crystal  space group  method  volume [Å³ per atom]
Al6IrNiPt2  P3m1, #156  GGA-PBEsol  15.3